Calculated properties

PBEsol on r2SCAN+rVV10 geometries run on T-phase (P42/nmc) ZrO₂ (101) film with 6 layers of metal ions and vacuum on both sides, indexed on a 3.6 × 3.6 × 5.2 Å cell, bare, doped with 2 Gd for Zr and 1 O vacancy per 45 Å² cell, dopants in the outermost cation layer (remark: the same calculation in r2SCAN+rVV10 missed its lab check; the doped film is only metastable with the dopants in the middle) finished: segregation energy from the film's middle (negative if favorable) = -0.494 eV per Gd
one-shot HSE06 on r2SCAN+rVV10 orbitals and geometries run on polar o-phase (Pca21) Hf₀.₅Zr₀.₅O₂ (100) film with 6 layers of metal ions and vacuum on both sides, polar axis c, Hf and Zr in alternate planes, 1×2 cell, bare, doped with 2 Gd for Hf and 1 O vacancy per 51 Å² cell, dopants in the outermost cation layer at the face with the lower vacuum level before doping (remark: the same calculation in r2SCAN+rVV10 missed its lab check; the doped film is only metastable; the doped film is only metastable with the dopants in the middle) finished: segregation energy from the film's middle (negative if favorable) = -0.486 eV per Gd
one-shot HSE06 on r2SCAN+rVV10 orbitals and geometries run on free-standing (001) slab of monoclinic (P21/c) HfO₂ with 6 cation layers, 2×1 cell, bare, doped with 2 Gd for Hf and 1 O vacancy per 53 Å² cell, dopants in the second cation layer (remark: the same calculation in r2SCAN+rVV10 missed its lab check; includes a move of the O vacancy to the surface; the doped film is only metastable with the dopants in the middle) finished: segregation energy from the film's middle (negative if favorable) = -0.474 eV per Gd